First-principles data

Compound	Space group	Case	Functional	Remark	Result
an isolated pair of neutral Lu and Re atoms	-	lowest electronic state found, relative to the separate atoms	scalar-relativistic LDA	not checked against measurements; lacks spin-orbit coupling, which matters here	interaction energy (1.8 Å apart) 0.218 eV; interaction energy (2 Å apart) -2.681 eV; interaction energy (2.2 Å apart) -3.524 eV
(Mg, Ti) co-doped layered hexagonal GaN with 16.7% Mg and 16.7% Ti on the cation sites, layers held flat	-	on a wurtzite-phase (0001) template at 0% epitaxial strain, single quasirandom Ga32Mg8Ti8N48 supercell	LDA	not checked against measurements	energy relative to the wurtzite film 362.9 meV per formula unit
anatase (titanium dioxide)	-	Zn(Ti), total spin moment of 1 μB in the +1 charge state and 0 μB in the 0 charge state	HSE	the same atoms are lower as another defect	mass-weighted displacement ΔQ between the charge states (+1/0) 2.63 amu^½ Å; largest displacement of an atom between the charge states (+1/0) 0.21 Å
monoclinic zirconia	No. 14	Cd(Zr), total spin moment of 2 μB in the +2 charge state and 1 μB in the +1 charge state	HSE	the same atoms are lower as another defect; the host also self-traps holes; such energies were too low in their lab check	vertical photoionization energy (hole release from charge +2) 1.51 eV
(Mg, Zr) co-doped layered hexagonal AlN with 16.7% Mg and 16.7% Zr on the cation sites, layers held flat	-	on a wurtzite-phase (0001) template at -1% epitaxial strain, single quasirandom Al32Mg8Zr8N48 supercell	r²SCAN+rVV10	not checked against measurements	energy relative to the wurtzite film 321.7 meV per formula unit
amorphous Al2O3 with 7.2 F per nm²	-	ligand transfer F* + Si(CH3)3(NMe2) → NMe2* + SiF(CH3)3, which hands NMe2 to a top Al atom (originally bonded to 2 O and 2 F), 1.11 nm² cell	HSE06-D3(BJ)//r²SCAN+rVV10	r2SCAN+rVV10 missed its lab check on barriers; a higher saddle may lie on the way; one patch of a glass that a learned potential made; the surface is metastable, as it has a lower form	activation barrier (from the adsorbed state) 1.04 eV; transition-state energy (relative to the separated reactants) -0.21 eV; reverse barrier (from the adsorbed products) 0.33 eV; overall barrier (largest rise from any state to a later one, desorption included) 1.11 eV
Ru at the Rh/TaN coincidence phase boundary, (111) plane of Rh against the Ta-terminated (0001) plane of WC-type TaN	-	area per solute 1.00 nm², supercell with 16:13 surface cells, rotation angle 13.9°, in-plane strains in TaN of 1.5% and 1.5%	GGA-PBEsol	not checked against measurements; an idealized interface, with no sites tried inside the TaN	segregation energy from a substitutional site in bulk Rh (negative if bound) (most stable site) 0.06 eV
the reaction (CH3)2NNH2* → N(CH3)2* + NH2* on Mo(110) precovered with 10.7 CO per nm²	-	1.12 nm² cell	harmonic transition-state theory on r²SCAN+rVV10//rev-vdW-DF2	the same calculation in rev-vdW-DF2 missed its lab check on clean surfaces' barriers; any barrier to entering the layer is left out; may be too fast, as any rise to the separated fragments isn't counted	log10 of the reaction probability per collision from the gas (300 °C, if the layer doesn't block it) -0.9